HSE06+D3(BJ) predicts that an atomically thin sheet of NbSnS2Se2 (C2/m, #12) (2-layer) has a mean density of states in a window of roughly ±0.2 eV centred on EF of 0.268 states/eV per atom.
HSE06 gives the (010) surface of Ti6MoCo5 (Cmmm) (18.8 Å film) a mean density of states in a window of roughly ±0.2 eV centred on EF of 0.502 states/eV per atom.
LDA gives a (100) thin film of CaMgGa2Al (≈11 Å thick, Al → In substitution at the outermost Al sites) a mean density of states in a window of roughly ±0.2 eV centred on EF of 0.433 states/eV per atom.
mBEEF predicts that a (110)-oriented surface of La2CoAg (P2_1/m, #11) (10.3-Å-thick slab) has a mean density of states in a window of roughly ±0.2 eV centred on EF of 0.742 states/eV per atom.
HSE06 predicts that a (001)-oriented surface of Hf5NbRu6 (Immm, #71) (20.3-Å-thick slab) has a mean density of states in a window of roughly ±0.2 eV centred on EF of 0.364 states/eV per atom.
HISS gives a (110) film of TaRh2Al (about 10 Å thick, with Ga for the outermost Al) a mean density of states in a window of roughly ±0.2 eV centred on EF of 0.500 states/eV per atom.
r2SCAN predicts that a (10-10)-oriented surface of Ca3RhIn3Ge2 (P-62m, #189) (6.3-Å-thick slab) has a mean density of states in a window of roughly ±0.2 eV centred on EF of 0.783 states/eV per atom.
r2SCAN+D3(BJ)-ATM predicts that ZrPd2Al5 (I4/mmm, #139) has a mean density of states in a window of roughly ±0.2 eV centred on EF of 0.187 states/eV per atom.
HSEsol gives a (11-20)-oriented surface of Ni7Cu2 (P-31m, #162) (8.5-Å-thick slab) (remark: doubtful: the cells may be in different spin or electronic states, so their differences needn't come from the stated change) a mean density of states in a window of roughly ±0.2 eV centred on EF of 0.239 states/eV per atom, a spin polarization around the Fermi energy of -22.87 % and a maximum spin magnetic moment on a single atom of 1.005 μB.
HSE06 gives a (001) film of La2Rh2Zn (about 12 Å thick (on the ordered crystal's own axes)) a mean density of states in a window of roughly ±0.2 eV centred on EF of 0.483 states/eV per atom.
rVV10 predicts that a (110)-oriented surface of WO2 (Fm-3m, #225) (8.6-Å-thick slab) has a mean density of states in a window of roughly ±0.2 eV centred on EF of 0.970 states/eV per atom.
r2SCAN+rVV10 gives the (110) surface of CaScSe2 (P4/mmm) (14.0 Å film) a mean density of states in a window of roughly ±0.2 eV centred on EF of 0.445 states/eV per atom.
LDA gives a (110)-oriented surface of ScTiCu4Al2 (I4_1/amd, #141) (10.7-Å-thick slab) a mean density of states in a window of roughly ±0.2 eV centred on EF of 0.551 states/eV per atom.
r2SCAN predicts that a (11-20)-oriented surface of TaMoN2 (P-3m1, #164) (7.2-Å-thick slab) has a mean density of states in a window of roughly ±0.2 eV centred on EF of 0.512 states/eV per atom.
HISS predicts that Pd2TeSe6 (P-31m, #162) has a mean density of states in a window of roughly ±0.2 eV centred on EF of 0.358 states/eV per atom.
PBEsol gives a (101)-oriented surface of Ti4NbGe3 (I4/mcm, #140) (6.8-Å-thick slab) a mean density of states in a window of roughly ±0.2 eV centred on EF of 1.065 states/eV per atom.
PBEsol predicts that a (110)-oriented surface of YAg2Al2 (P4/nmm, #129) (6.4-Å-thick slab) (remark: doubtful) has a mean density of states in a window of roughly ±0.2 eV centred on EF of 0.677 states/eV per atom.
r2SCAN+rVV10 gives a (110)-oriented surface of NiAlGe (F-43m, #216) (9.9-Å-thick slab) (remark: doubtful) a mean density of states in a window of roughly ±0.2 eV centred on EF of 0.319 states/eV per atom.
PBEsol gives Sc3HfCu2 (P4mm, #99) a mean density of states in a window of roughly ±0.2 eV centred on EF of 1.314 states/eV per atom, a spin polarization around the Fermi energy of 13.52 %, a polycrystalline shear modulus in the Voigt-Reuss-Hill approximation of 38.89 GPa, a VRH Young's modulus of 101.2 GPa, an elastic constant C11 of 136.0 GPa and an elastic constant C12 of 53.50 GPa.
r2SCAN-L gives a (110)-oriented surface of TiAu2Zn2 (Cmcm, #63) (8.2-Å-thick slab) a mean density of states in a window of roughly ±0.2 eV centred on EF of 0.712 states/eV per atom.
MS0 gives the (110) surface of Mg3IrAu2 (P4/mmm) (4.4 Å film) a mean density of states in a window of roughly ±0.2 eV centred on EF of 0.655 states/eV per atom.
r2SCAN predicts that Ba3Sr3Mg2 (Immm) has a mean density of states in a window of roughly ±0.2 eV centred on EF of 1.088 states/eV per atom.
HSE06 predicts that kotulskite (PdTe) has a mean density of states in a window of roughly ±0.2 eV centred on EF of 0.438 states/eV per atom and an average Fermi velocity of 6.843 10⁵ m/s.
HSE06 predicts that a (010)-oriented surface of Sr2Ag2Ge (C2/c, #15) (6.0-Å-thick slab) has a mean density of states in a window of roughly ±0.2 eV centred on EF of 0.547 states/eV per atom.
PBEsol gives the (110) surface of CrPd8 (I4/mmm) (11.6 Å film) (remark: not the ground state) a mean density of states in a window of roughly ±0.2 eV centred on EF of 1.579 states/eV per atom, a spin polarization around the Fermi energy of 36.00 % and a maximum spin magnetic moment on a single atom of 2.506 μB.
r2SCAN+SOC predicts that Pt4CuGa (C2/m, #12) has a mean density of states in a window of roughly ±0.2 eV centred on EF of 0.486 states/eV per atom.
HSE06 predicts that Ta5Mo2 (I4/mmm, #139) has a mean density of states in a window of roughly ±0.2 eV centred on EF of 0.864 states/eV per atom.
PBEsol gives a (11-20)-oriented surface of Sn2AsTe (R-3m, #166) (6.3-Å-thick slab) a mean density of states in a window of roughly ±0.2 eV centred on EF of 0.391 states/eV per atom.
r2SCAN gives a (010)-oriented surface of Sr3Al2Ge2 (Immm, #71) (12.0-Å-thick slab) a mean density of states in a window of roughly ±0.2 eV centred on EF of 0.385 states/eV per atom.
PBEsol gives a (0001)-oriented surface of Co2AlGe2 (P-3m1, #164) (14.1-Å-thick slab) a mean density of states in a window of roughly ±0.2 eV centred on EF of 0.404 states/eV per atom.
HISS gives a (100)-oriented surface of LaPt2Ge (Pnma, #62) (7.6-Å-thick slab) a mean density of states in a window of roughly ±0.2 eV centred on EF of 0.466 states/eV per atom.
HSE06 gives the (010) surface of In3Se2S2 (C2/m) (9.6 Å film) a mean density of states in a window of roughly ±0.2 eV centred on EF of 0.095 states/eV per atom.